With r2SCAN meta-GGA, we obtain for MgSi7C7 (P3m1) a total magnetic moment per atom of 0.0 Bohr magnetons per atom. Calculations on a GeO$_{2}$(112) slab (I4$_{1}$/amd, No. 141) with r2SCAN meta-GGA yield a surface energy σ of 1.2 J/m². Calculations on Nb2O3F3 (R-3m) with r²SCAN+rVV10 yield a spin polarization of the current (negative for minority spin) of 0.00 %, a Fermi velocity (RMS average) of 4.74 10⁵ m/s, a minimum plasma energy ħω_p over all directions of 2.85 eV, a bulk resistivity times mean free path, ρ$_{0λ}$ of 19.7 10⁻¹⁶ Ω m², a resistivity × electron MFP, best axis of 17.6 10⁻¹⁶ Ω m² and a ρλ along the worst axis of 25.8 10⁻¹⁶ Ω m². Calculations on LaCuO$_{2}$ (P6$_{3}$/mmc, No. 194) with r2SCAN meta-GGA yield an electronic dielectric permittivity ε$_{el}$ (r2SCAN meta-GGA) of 4.57. With r2SCAN meta-GGA, we obtain for BeIn$_{2}$S$_{4}$ (Fd$\bar{3}$m, No. 227) a mean atomic volume of 20 A^3/atom. With r²SCAN+rVV10, we obtain for LiIn3AlAs3Se2 (Imm2) a Young's modulus of 62 GPa. With HSE06 hybrid DFT, we obtain for KHg$_{2}$AlTe$_{4}$ (I222, No. 23) a calculated E$_{g}$ of 1.8 eV. With r2SCAN meta-GGA, we obtain for CoNiPt (Ama2) a heat of formation of -0.1 eV per atom. Calculations on Mg3Sb2 (I41/acd) with r2SCAN meta-GGA yield a total magnetic moment per atom of 0.0 Bohr magnetons per atom. Calculations on a stannite-type Cu$_{2}$ZnSnSe$_{4}$(001) slab with r2SCAN meta-GGA yield an E$_{vac}$ − E$_{VBM}$ of 4.9 eV. Calculations on Cu2CdSiTe2Se2 (Fmm2) with strained cells' levels (r²SCAN, without spin-orbit coupling) yield a DP constant for holes of 1.9 eV. With r2SCAN meta-GGA, we obtain for a chalcopyrite BeGeAs$_{2}$(100) slab a surface energy σ of 1.0 J/m². Calculations on Cs$_{4}$Mg$_{3}$Br$_{4}$Cl$_{6}$ (Cmce, No. 64) with HSE06 hybrid DFT yield a calculated E$_{g}$ of 5.6 eV. Calculations on ScAl$_{2}$MoO$_{6}$ (P$\bar{3}$m1, No. 164) with r²SCAN+U yield a mean atomic volume of 10 A^3/atom. With r2SCAN meta-GGA, we obtain for a Zr$_{5}$Pt$_{2}$Au$_{3}$In$_{3}$Sn$_{2}$(101) slab (Imm2, No. 44) a surface energy σ of 1.5 J/m². With r2SCAN meta-GGA, we obtain for a Rh$_{2}$Ga$_{9}$(110) slab (I4/m, No. 87) a vacuum work function of 4.3 eV. Calculations on DyZrHg$_{2}$ (Fm$\bar{3}$m, No. 225) with Meep, on r²SCAN yield a dense-line contrast of the mask of 94.4 % and a mask ΔBF between two pitches of 9.2 nm. With HSE06 hybrid DFT, we obtain for ZnIn2Ga2O7 (P63mc) a calculated E$_{g}$ of 3.0 eV. In the lab, ZnIn2Ga2O7 (amorphous) shows a band gap of 3.3 eV (film, nominal composition from sputtering target). With r2SCAN meta-GGA, we obtain for RaIn4S7 (Pc) a K$_{0}$ of 25 GPa. With r²SCAN+U, we obtain for Fe8O9 (P-1) (remark: without scattering by spins) an a-axis lattice thermal conductivity κ$_{lat}$ at 300 K (r2SCAN+U, phonon BTE) of 3.96 W m-1 K-1, a lattice contribution to the thermal conductivity along b at 300 K (Peierls–Boltzmann equation, r2SCAN with a Hubbard U correction) of 4.21 W m-1 K-1, a lattice thermal conductivity along the c axis at 300 K (BTE, r2SCAN+U) of 4.03 W m-1 K-1, a largest principal value of the r2SCAN+U BTE lattice thermal conductivity tensor at 300 K of 4.42 W m-1 K-1 and a κ$_{l}$,avg (300 K, isotopically pure, BTE, r²SCAN+U) of 4.11 W m-1 K-1. Calculations on Nb$_{6}$Bi (P4/nmm, No. 129) with isotropic Eliashberg theory in PBEsol, with spin-orbit coupling yield a T$_{c}$ (iso. Eliashberg, w/ SOC) of 9.6 K. Calculations on Mg$_{2}$Sc$_{3}$SbS$_{8}$ (R$\bar{3}$m, No. 166) with HSE06 hybrid DFT yield a total magnetic moment per atom of 0.0 Bohr magnetons per atom. Calculations on YTcRu (Cmcm, No. 63) with r2SCAN meta-GGA yield a shear modulus of 47 GPa and a Young's modulus of 128 GPa. With r2SCAN meta-GGA, we obtain for BePtO$_{3}$ (R$\bar{3}$c, No. 167) a K$_{0}$ of 244 GPa. With r2SCAN meta-GGA, we obtain for a PtSnO$_{4}$(102) slab (P2/m, No. 10) (remark: may be polar) a surface energy σ of 1.6 J/m². With r2SCAN meta-GGA, we obtain for La$_{4}$Pt$_{3}$ (R$\bar{3}$c, No. 167) a mean atomic volume of 28 A^3/atom. With r²SCAN with the coupling to phonons, we obtain for Sc5TiN6 (C2/m) an electronic heat capacity coefficient γ$_{el}$ (r2SCAN functional) of 5.06 mJ/(mol K²). With r2SCAN meta-GGA, we obtain for AlSi$_{2}$ON$_{3}$ (P2$_{1}$/m, No. 11) a shear modulus of 96 GPa and a Young's modulus of 251 GPa. Measurements on AlSi2ON3 (β, P63/m) find a Young's modulus of 230 GPa (ceramic). With r2SCAN meta-GGA, we obtain for GaAl$_{3}$N$_{4}$ (R3m, No. 160) (temperature: 300, grain: 20) a c-axis lattice thermal conductivity at 300 K from the Boltzmann transport equation with r2SCAN of 75.39 W m-1 K-1. Calculations on NaHTe (P2$_{1}$/m, No. 11) with HSE06 hybrid DFT yield a calculated smallest direct band-gap energy E$_{g}$,dir of 2.95 eV. Calculations on NaMgAs (P4/nmm, No. 129) (temperature: 900, bands: hse06, carriers: holes, doping: 19) with AMSET without the carriers' screening of phonons (r²SCAN's bands fitted to HSE06's, with spin-orbit coupling) yield a Seebeck coefficient calculated with AMSET at 900 K and a hole concentration of 10¹⁹ cm⁻³ of 542 uV/K, a peak thermoelectric power factor (PF) for holes calculated with AMSET at 900 K of 10.8 μW/(cm K²), a p-type PF_max (AMSET, best axis, 900 K) of 15.5 μW/(cm K²), a best-to-worst-axis S²σ ratio at 900 K from AMSET, at the hole concentration that maximises the best-axis S²σ of 10.4 and a maximum p-type thermoelectric figure of merit at 900 K (assumed κ$_{L}$) of 0.67. Calculations on rock-salt YTe (Fm-3m) with r²SCAN+rVV10 yield an a-axis plasma energy ħω_p of 5.93 eV, a Drude plasma frequency for E ∥ b of 5.93 eV, a Drude plasma frequency for E ∥ c of 5.93 eV and a maximum plasma frequency over all directions of 5.93 eV.